First-principles data

Calculations on the reaction [CO2]H* + RuO4 → [CO2]ORuO2(OH)* at a full inhibitor layer of HCOOH (bound by HCOOH + OH* → CHO2* + H2O; 1.4 per nm²), less one molecule per cell, on methylated amorphous SiO<sub>2</sub> with 2.8 Si-CH<sub>3</sub>/nm² and 1.4 OH/nm² (model of SiOCH) (1.45 nm² supercell, gas pressure 10 Pa) with transition-state theory on optB88-vdW//r2SCAN+rVV10 (remark: not checked against measurements; one patch of a glass that a learned potential made; the slab may have a lower form; with estimated vibrations) yield a log10 of the net rate per site in s⁻¹ at 150 °C, ignoring competing reactions of -2.0, a log10 of the net rate per site in s⁻¹ at 250 °C, ignoring competing reactions of -1.5 and a log10 of the net rate per site in s⁻¹ at 350 °C, ignoring competing reactions of -1.2. With B3LYP-D4/C-PCM, we obtain for the first transition state in the aqueous cleavage of the Si-N bond of Si(NHSiH3)F2-NHSiH3 (a cluster model of silicon nitride) by water (3 further explicit waters, in pure water, associative path; at this point: Si-O forms) a silicon–nitrogen separation along the bond to the leaving group of 1.700 Å, an imag. freq. (abs. value) of 83 1/cm, a forming Si–O bond distance of 2.439 Å and a forming bond–leaving group bond angle of 81 deg.